NbVNi2 (Imma) by HSE06 => computed bandgap 0.00 eV
MgBeSe2 (Cm) by r2SCAN => volume 21.4 Å3/atom
BaLaCuO4 (I4mm) by MACE-MPA-0 (machine-learned potential) (remark: without LO-TO splitting) => highest optical phonon frequency at Γ 519 cm⁻¹
Li2CdSiSe4 (I-4), -2.4% uniaxial deformation along [100], cell otherwise fixed by r2SCAN => energy relative to the unstrained structure 2.260 meV/atom, uniaxial stress (tension positive) -1.255 GPa
Pt6AuAs (Fm-3m) by HSE06 => lowest ω_opt(Γ) (< 0 if imaginary) -126.2 cm⁻¹
In5Ga2Sb5As2 (R3m), P = 3 GPa by HISS+SOC (remark: doubtful: so small a gap may close between the k-points) => computed bandgap 0.08 eV
LiMgBN2 (I-4m2) by PBEsol => lowest ω_opt(Γ) (< 0 if imaginary) 250.5 cm⁻¹
YLu3Zr2P6 (Amm2), +0.75% biaxial strain in the (010) plane by r2SCAN => lattice parameter a 5.497 Å, b 5.446 Å, lattice parameter c 16.47 Å, density 6.616 g/cm³, average nearest-neighbor distance 2.704 Å, smallest first-neighbour distance of lutetium 2.717 Å